DFT results

amorphous Al₀.₅Mg₀.₂₅Zr₀.₁₆Si₀.₀₉O₁.₅; r²SCAN+rVV10 (remark: a learned potential made the glass); density 3.496 g/cm³; Young's modulus 127 GPa; mean coordination of the cations 4.76; mean bond length 1.912 Å; formation energy -3.22 eV/atom
amorphous Al₀.₄₉Si₀.₂₈Hf₀.₂₃O₁.₇₅₅; r²SCAN+rVV10 (remark: a learned potential made the glass); density 4.479 g/cm³; Young's modulus 123 GPa; mean coordination of the cations 4.81; mean bond length 1.862 Å; formation energy -3.24 eV/atom
amorphous As₀.₂₈Sb₀.₀₅Te₀.₃₇Se₀.₃; r²SCAN+rVV10 (remark: a learned potential made the glass); density 5.100 g/cm³; Young's modulus 18.0 GPa; mean coordination 2.38; mean bond length 2.594 Å; formation energy 0.0302 eV/atom
Ni₀.₇₄Nb₀.₂₆ glass; r2SCAN meta-GGA (remark: a learned potential made the glass); density 9.056 g/cm³; mean coordination 12.2; mean bond length 2.586 Å; formation energy -0.121 eV/atom